MgHg(SeO3)2 in P21/c by r2SCAN -> net spin moment 0.00 μ_B/atom